DFT results

## gaseous SiMe(OH)2, name: dihydroxo(methyl)silicon
ωB97M-V//ωB97X-D3(BJ) results
weight of Si-centered 3p orbitals in the relaxed anion's excess-electron orbital: 44 %
weight of Si-centered 3s orbitals in the relaxed anion's excess-electron orbital: 25 %
weight of O-centered 2p orbitals in the relaxed anion's excess-electron orbital: 14 %
weight of C-centered 2p orbitals in the relaxed anion's excess-electron orbital: 4 %
weight of H-centered 1s orbitals in the relaxed anion's excess-electron orbital: 4 %
added-electron orbital character not attributable to occupied free-atom shells (geometry-optimized anion): 8 %

## gaseous SiH(NSi2H6), name: (disilylamido)hydridosilicon
ωB97M-V//ωB97X-D3(BJ) results
weight of Si-centered 3p orbitals in the relaxed anion's excess-electron orbital: 91 %
weight of N-centered 2p orbitals in the relaxed anion's excess-electron orbital: 6 %
RMS radius of the excess-electron orbital in the relaxed anion: 2.1 Å

## gaseous SiHFCl2, name: dichlorofluorosilane
ωB97M-V//ωB97X-D3(BJ) results
weight of Si-centered 3p orbitals in the relaxed anion's excess-electron orbital: 35 %
weight of Cl-centered 3p orbitals in the relaxed anion's excess-electron orbital: 31 %
weight of Si-centered 3s orbitals in the relaxed anion's excess-electron orbital: 23 %
added-electron orbital character not attributable to occupied free-atom shells (geometry-optimized anion): 5 %
RMS radius of the excess-electron orbital in the relaxed anion: 2.0 Å

## gaseous SiCpMe2, name: (cyclopentadienyl)dimethylsilicon
ωB97M-V//ωB97X-D3(BJ) results
weight of Si-centered 3p orbitals in the relaxed anion's excess-electron orbital: 58 %
weight of Si-centered 3s orbitals in the relaxed anion's excess-electron orbital: 20 %
weight of C-centered 2p orbitals in the relaxed anion's excess-electron orbital: 12 %
weight of H-centered 1s orbitals in the relaxed anion's excess-electron orbital: 6 %
RMS radius of the excess-electron orbital in the relaxed anion: 2.0 Å

## gaseous Si(NSi2H6), name: (disilylamido)silicon
ωB97M-V//ωB97X-D3(BJ) results
weight of Si-centered 3p orbitals in the relaxed anion's excess-electron orbital: 92 %
weight of N-centered 2p orbitals in the relaxed anion's excess-electron orbital: 6 %
RMS radius of the excess-electron orbital in the relaxed anion: 2.1 Å

## gaseous SiF3(NEt2), name: (diethylamino)trifluorosilane
ωB97M-V//ωB97X-D3(BJ) results
remark: the ion is at best metastable
weight of Si-centered 3p orbitals in the relaxed anion's excess-electron orbital: 36 %
weight of Si-centered 3s orbitals in the relaxed anion's excess-electron orbital: 28 %
weight of F-centered 2p orbitals in the relaxed anion's excess-electron orbital: 17 %
weight of N-centered 2p orbitals in the relaxed anion's excess-electron orbital: 5 %
added-electron orbital character not attributable to occupied free-atom shells (geometry-optimized anion): 9 %
RMS radius of the excess-electron orbital in the relaxed anion: 1.9 Å

## gaseous Si(OMe)(OEt), name: ethoxo(methoxo)silicon
ωB97M-V//ωB97X-D3(BJ) results
remark: more diffuse functions might bind the anion more; the ion is at best metastable
weight of Si-centered 3p orbitals in the relaxed anion's excess-electron orbital: 79 %
weight of O-centered 2p orbitals in the relaxed anion's excess-electron orbital: 8 %
added-electron orbital character not attributable to occupied free-atom shells (geometry-optimized anion): 10 %
RMS radius of the excess-electron orbital in the relaxed anion: 2.6 Å

## gaseous TeH(SiH3), name: hydrido(silyl)tellurium
ωB97M-V//ωB97X-D3(BJ) results
weight of Si-centered 3p orbitals in the relaxed anion's excess-electron orbital: 38 %
weight of Te-centered 5p orbitals in the relaxed anion's excess-electron orbital: 37 %
weight of Si-centered 3s orbitals in the relaxed anion's excess-electron orbital: 14 %
weight of H-centered 1s orbitals in the relaxed anion's excess-electron orbital: 8 %
RMS radius of the excess-electron orbital in the relaxed anion: 2.5 Å

## gaseous SiMe3, name: trimethylsilyl radical
ωB97M-V//ωB97X-D3(BJ) results
weight of Si-centered 3p orbitals in the relaxed anion's excess-electron orbital: 59 %
weight of Si-centered 3s orbitals in the relaxed anion's excess-electron orbital: 19 %
weight of H-centered 1s orbitals in the relaxed anion's excess-electron orbital: 10 %
weight of C-centered 2p orbitals in the relaxed anion's excess-electron orbital: 5 %
added-electron orbital character not attributable to occupied free-atom shells (geometry-optimized anion): 4 %
RMS radius of the excess-electron orbital in the relaxed anion: 2.0 Å